Calculated properties

With r2SCAN, we obtain for WMo2N3 (P-6m2) a density of states N(E) averaged over approximately EF ± 0.4 eV of 0.440 states/eV per atom.

Calculations on the lutetium lanthanum ruthenium germanide LuLaRu6Ge4 (P6/mmm, no. 191) (P = 3 GPa) with PBE yield a density of states N(E) averaged over approximately EF ± 0.4 eV of 0.871 states/eV per atom.

With vdW-DF-cx, we obtain for the zinc cadmium tin oxide Zn2Cd3Sn3O8 (P4mm, no. 99) (P = 3 GPa) a density of states N(E) averaged over approximately EF ± 0.4 eV of 0.223 states/eV per atom.

With PBEsol, we obtain for the hafnium zirconium molybdenum nitride HfZr3Mo2N6 (P-3m1, no. 164) (+1% equibiaxial strain in (11-20)) a density of states N(E) averaged over approximately EF ± 0.4 eV of 0.420 states/eV per atom, a ΔE vs. the undeformed cell of 3.971 meV atom⁻¹ and an average of the two in-plane principal stresses (tension taken as positive) of 5.832 GPa.

Calculations on the lithium ruthenium phosphide LiRu6P4 (P-6m2, no. 187) with WC yield a density of states N(E) averaged over approximately EF ± 0.4 eV of 0.618 states/eV per atom.

Calculations on the Ti-Ni-Al compound TiNi15Al4 (P4/mmm, no. 123) with LDA (remark: doubtful) yield a density of states N(E) averaged over approximately EF ± 0.4 eV of 0.800 states/eV per atom.

With PBE, we obtain for Ba2Ti2Co2As4O (I4/mmm) (+2.4% biaxial strain in the (001) plane) a density of states N(E) averaged over approximately EF ± 0.4 eV of 0.691 states/eV per atom, a spin polarization around the Fermi energy of 3.76 %, a maximum site-projected spin moment of 0.659 μ_B, a ΔE vs. the undeformed cell of 10.96 meV atom⁻¹ and an average of the two in-plane principal stresses (tension taken as positive) of 3.677 GPa.

With PBE, we obtain for Tl6Sb5Bi (P-4m2, no. 115) (remark: doubtful) a density of states N(E) averaged over approximately EF ± 0.4 eV of 0.223 states/eV per atom.